compound; space group; method; non-SOC r2SCAN band gap [eV]
CsLiPb₂Br₆; R3; r2SCAN meta-GGA; 3.04
ZnGaAlSe₄; I4̄; r2SCAN meta-GGA; 2.55
C₆H₁₀Cl₂N₂; C2/c; r2SCAN meta-GGA; 4.50
TlBr4; C2/m; r2SCAN meta-GGA; 1.57
Mg₂AlSbO₆; R3; r2SCAN meta-GGA; 4.15
Mg₃HgS₄; P4̄3m; r2SCAN meta-GGA; 2.40
K₂ZrI₂Cl₄; I4/mmm; r2SCAN meta-GGA; 2.96
C4H10TeS2Br4; P1; r2SCAN meta-GGA; 2.47
RbVWO6; P312; r2SCAN meta-GGA; 2.09
C₃₂H₂₂F₁₀N₂O₆; P1̄; r2SCAN meta-GGA; 2.80
Sr₂AuP; R3̄m; r2SCAN meta-GGA; 0.57
Tl₅GaF₈; F4̄3m; r2SCAN meta-GGA; 3.99
C₅H₁₃ClN₂O₂S; P2₁/m; r2SCAN meta-GGA; 5.94
Cd₅GeCl₁₂; C2/m; r2SCAN meta-GGA; 3.35
C10H7N5O2; Cc; r2SCAN meta-GGA; 1.57
Rb3LiCe2Se6; C2/m; r2SCAN meta-GGA; 1.23